compound; space group; case; theory; result
Ru3RhCo2Al6; Cmmm; +0.8% biaxial strain in the (001) plane; BLYP; D(E) averaged from about 0.4 eV below to about 0.4 eV above EF 0.574 states/eV per atom
ScB3N4; Amm2, #38; in the unit cell of AlB3N4; rVV10; D(E) averaged from about 0.4 eV below to about 0.4 eV above EF 0.130 states/eV per atom
AuFeTe2; P-6m2; at 2 GPa; PBEsol; "D(E) averaged from about 0.4 eV below to about 0.4 eV above EF 0.877 states/eV per atom; spin polarization near the Fermi level -63.76 %; largest atomic spin magnetic moment 2.868 μB"
La5Sn3; P6_3/mcm, #193; in the unit cell of La5Pb3; PBE; D(E) averaged from about 0.4 eV below to about 0.4 eV above EF 1.100 states/eV per atom